DFT results

RPBE predicts that Sb on Ti's site in rock-salt TiN in Fm-3m (remark: not checked against measurements) has a relaxation volume of 9.6 Å³, a slope of the formation energy with tensile biaxial strain in the (001) plane of -242 meV/% and a slope of the formation energy with tensile strain under uniaxial stress along [100] of -99 meV/%.

HSE06 predicts that Br on O's site in bixbyite In2O3 in Ia-3 (in its lowest form at each charge) (remark: not checked against measurements) has a relaxation volume (charge +2, Fermi level at the valence band top) of 17.8 Å³ and a relaxation volume (charge +2, Fermi level at the conduction band bottom) of 29.7 Å³.

DD-r2SCAN predicts that the N_O–Hᵢ center in rutile germanium oxide (lowest-energy configuration for each charge state) (remark: not checked against measurements) has a relaxation volume (charge +1, Fermi level at the valence band top) of 4.9 Å³ and a relaxation volume (charge +1, Fermi level at the conduction band bottom) of 13.3 Å³.

HSE06 predicts that Rh_Si in zinc blende Si₀.₅Ge₀.₅ (ordered phase of the alloy, minimum-energy defect configuration at each q) (remark: not checked against measurements) has a relaxation volume (charge +1, Fermi level at the valence band top) of -1.2 Å³, a relaxation volume (charge +1, Fermi level at the conduction band bottom) of -4.0 Å³, a slope of the formation energy with tensile biaxial strain in the (001) plane (charge +1, Fermi level at the valence band top) of 8 meV/% and a slope of the formation energy with tensile strain under uniaxial stress along [110] (charge +1, Fermi level at the valence band top) of 4 meV/%.

HSEsol gives Ag_Ga in IGZO in No. 10 (cation-ordered supercell, global-minimum configuration found per charge state) (remark: not checked against measurements) a relaxation volume (charge -1, Fermi level at the valence band top) of 8.0 Å³ and a relaxation volume (charge -1, Fermi level at the conduction band bottom) of 4.4 Å³.

DD-r2SCAN predicts that V_C in 4H-silicon carbide (lowest-energy configuration for each charge state) (remark: not checked against measurements) has a relaxation volume (charge +2, Fermi level at the valence band top) of -0.1 Å³, a relaxation volume (charge +2, Fermi level at the conduction band bottom) of 0.8 Å³, a slope of the formation energy with tensile biaxial strain in the (001) plane (charge +2, Fermi level at the valence band top) of -49 meV/% and a slope of the formation energy with tensile strain under uniaxial stress along [100] (charge +2, Fermi level at the valence band top) of -20 meV/%.

HSE06 gives the Nᵢ–Nᵢ center in aluminum nitride (lowest-energy configuration for each charge state) (remark: not checked against measurements) a relaxation volume (charge +2, Fermi level at the valence band top) of 18.4 Å³, a relaxation volume (charge +2, Fermi level at the conduction band bottom) of 32.4 Å³, a slope of the formation energy with tensile biaxial strain in the (001) plane (charge +2, Fermi level at the valence band top) of -347 meV/%, a slope of the formation energy with tensile strain under uniaxial stress along [100] (charge +2, Fermi level at the valence band top, minimum over orientations) of -178 meV/% and a slope of the formation energy with tensile strain under uniaxial stress along [100] (charge +2, Fermi level at the valence band top, maximum over orientations) of -13 meV/%.

HSE06 gives the Hᵢ–Hᵢ center in magnesia (lowest-energy configuration for each charge state) (remark: not checked against measurements) a relaxation volume (charge 0) of 13.3 Å³, a slope of the formation energy with tensile biaxial strain in the (001) plane (charge 0) of -189 meV/%, a slope of the formation energy with tensile strain under uniaxial stress along [110] (charge 0, minimum over orientations) of -117 meV/% and a slope of the formation energy with tensile strain under uniaxial stress along [110] (charge 0, maximum over orientations) of -64 meV/%.

r2SCAN (VASP) gives Y substituting for Ga at the (111) coherent twin boundary in gallium(III) arsenide in No. 216 (rotational twin, charge state 0) a relaxation volume (far from the fault) of 21.2 Å³.

r2SCAN gives Niᵢ in alpha-aluminium oxide (lowest-energy configuration for each charge state) (remark: not checked against measurements) a relaxation volume (charge 0) of 12.6 Å³, a slope of the formation energy with tensile biaxial strain in the (001) plane (charge 0) of -259 meV/%, a slope of the formation energy with tensile strain under uniaxial stress along [100] (charge 0, minimum over orientations) of -102 meV/% and a slope of the formation energy with tensile strain under uniaxial stress along [100] (charge 0, maximum over orientations) of -75 meV/%.

DD-r2SCAN predicts that Sn on Si's site next to a vacancy of Si in diamond cubic Si in Fd-3m (in its lowest form at each charge) has a relaxation volume (charge -1, Fermi level at the valence band top) of -11.0 Å³, a relaxation volume (charge -1, Fermi level at the conduction band bottom) of -8.2 Å³, a slope of the formation energy with tensile biaxial strain in the (001) plane (charge -1, Fermi level at the valence band top, minimum over orientations) of 72 meV/%, a slope of the formation energy with tensile biaxial strain in the (001) plane (charge -1, Fermi level at the valence band top, maximum over orientations) of 113 meV/%, a slope of the formation energy with tensile strain under uniaxial stress along [110] (charge -1, Fermi level at the valence band top, minimum over orientations) of -47 meV/% and a slope of the formation energy with tensile strain under uniaxial stress along [110] (charge -1, Fermi level at the valence band top, maximum over orientations) of 114 meV/%.

r2SCAN predicts that Sb on Ga's site in β-Ga2O3 in C2/m (in its lowest form at each charge) (remark: not checked against measurements) has a relaxation volume (charge +2, Fermi level at the valence band top) of 5.4 Å³, a relaxation volume (charge +2, Fermi level at the conduction band bottom) of 19.9 Å³, a slope of the formation energy with tensile biaxial strain in the (001) plane (charge +2, Fermi level at the valence band top) of -71 meV/% and a slope of the formation energy with tensile strain under uniaxial stress along [100] (charge +2, Fermi level at the valence band top) of 7 meV/%.

HSE06 gives interstitial H next to interstitial H in wurtzite BeO in P63mc (in its lowest form at each charge) (remark: the pair may not be bound; not checked against measurements) a relaxation volume (charge +2, Fermi level at the valence band top) of 8.9 Å³, a relaxation volume (charge +2, Fermi level at the conduction band bottom) of 24.9 Å³, a slope of the formation energy with tensile biaxial strain in the (001) plane (charge +2, Fermi level at the valence band top) of -56 meV/%, a slope of the formation energy with tensile strain under uniaxial stress along [100] (charge +2, Fermi level at the valence band top, minimum over orientations) of -33 meV/% and a slope of the formation energy with tensile strain under uniaxial stress along [100] (charge +2, Fermi level at the valence band top, maximum over orientations) of -15 meV/%.

r2SCAN gives Re_Ni in B2 nickel monoaluminide (remark: not checked against measurements) a relaxation volume of 6.2 Å³, a slope of the formation energy with tensile biaxial strain in the (001) plane of -49 meV/% and a slope of the formation energy with tensile strain under uniaxial stress along [100] of -15 meV/%.

r2SCAN gives Ruᵢ in baddeleyite-type hafnium dioxide (lowest-energy configuration for each charge state) (remark: the spin is unsure; not checked against measurements) a relaxation volume (charge +2, Fermi level at the valence band top) of 9.7 Å³ and a relaxation volume (charge +2, Fermi level at the conduction band bottom) of 11.4 Å³.

HSE06 gives interstitial H in ZnTe in F-43m (in the lowest form on its migration path) (remark: a rival form or path lies close; not checked against measurements) a relaxation volume (charge +1, Fermi level at the valence band top) of 19.1 Å³ and a relaxation volume (charge +1, Fermi level at the conduction band bottom) of 36.6 Å³.

r2SCAN gives Cr on Ir's site in Ir in Fm-3m (remark: it's magnetic in only some functionals) a relaxation volume (216-site supercell) of -1.7 Å³, a distance from the defect atom to the nearest Ir atom of 2.70 Å, a Bader charge of the Cr defect atom of 1.13 e and a local magnetic moment of the Cr defect atom along the cell's of 2.21 μB.

PBEsol predicts that Sn_Al in CsCl-type ruthenium aluminide (remark: not checked against measurements) has a relaxation volume of 6.4 Å³, a slope of the formation energy with tensile biaxial strain in the (001) plane of -92 meV/% and a slope of the formation energy with tensile strain under uniaxial stress along [100] of -31 meV/%.

HSE06 predicts that Ru on Ge's site in diamond-cubic Ge in Fd-3m (in its lowest form at each charge) has a relaxation volume (charge 0) of -4.7 Å³, a slope of the formation energy with tensile biaxial strain in the (001) plane (charge 0) of 28 meV/% and a slope of the formation energy with tensile strain under uniaxial stress along [110] (charge 0) of 14 meV/%.

DD-r2SCAN gives S_N in beta-silicon nitride (lowest-energy configuration for each charge state) (remark: not checked against measurements) a relaxation volume (charge -3, Fermi level at the valence band top) of 2.5 Å³, a relaxation volume (charge -3, Fermi level at the conduction band bottom) of -4.3 Å³, a slope of the formation energy with tensile biaxial strain in the (001) plane (charge -3, Fermi level at the valence band top) of 199 meV/%, a slope of the formation energy with tensile strain under uniaxial stress along [100] (charge -3, Fermi level at the valence band top, minimum over orientations) of -4 meV/% and a slope of the formation energy with tensile strain under uniaxial stress along [100] (charge -3, Fermi level at the valence band top, maximum over orientations) of 117 meV/%.

r2SCAN predicts that Na on C's site in C in Fd-3m (in its lowest form at each charge) (remark: the spin is unsure) has a relaxation volume (charge -1, Fermi level at the valence band top) of 10.8 Å³, a relaxation volume (charge -1, Fermi level at the conduction band bottom) of 9.9 Å³, a slope of the formation energy with tensile biaxial strain in the (001) plane (charge -1, Fermi level at the valence band top, minimum over orientations) of -569 meV/%, a slope of the formation energy with tensile biaxial strain in the (001) plane (charge -1, Fermi level at the valence band top, maximum over orientations) of -526 meV/%, a slope of the formation energy with tensile strain under uniaxial stress along [110] (charge -1, Fermi level at the valence band top, minimum over orientations) of -283 meV/% and a slope of the formation energy with tensile strain under uniaxial stress along [110] (charge -1, Fermi level at the valence band top, maximum over orientations) of -259 meV/%.

DD-r2SCAN predicts that the V_Si–Liᵢ center in α-quartz silicon dioxide (lowest-energy configuration for each charge state) (remark: not checked against measurements) has a relaxation volume (charge -2, Fermi level at the valence band top) of 10.9 Å³ and a relaxation volume (charge -2, Fermi level at the conduction band bottom) of -30.4 Å³.

r2SCAN gives B_Si in hafnium orthosilicate in No. 141 (lowest-energy configuration for each charge state) (remark: not checked against measurements) a relaxation volume (charge -1, Fermi level at the valence band top) of -6.3 Å³, a relaxation volume (charge -1, Fermi level at the conduction band bottom) of -10.2 Å³, a slope of the formation energy with tensile biaxial strain in the (001) plane (charge -1, Fermi level at the valence band top) of 84 meV/% and a slope of the formation energy with tensile strain under uniaxial stress along [100] (charge -1, Fermi level at the valence band top) of 40 meV/%.

r2SCAN predicts that interstitial Co in wurtzite GaN in P63mc (in the lowest form on its migration path) (remark: not checked against measurements) has a relaxation volume (charge +2, Fermi level at the valence band top) of 12.0 Å³ and a relaxation volume (charge +2, Fermi level at the conduction band bottom) of 23.4 Å³.